Simulation summary

formula  space group  system  functional  remark  mean Fermi velocity v_F [×10⁵ m/s]
Sc2Pd  No. 227  r2SCAN-relaxed structure  HSE06  it has a gap, or nearly one, in some functional, so may be no metal  1.82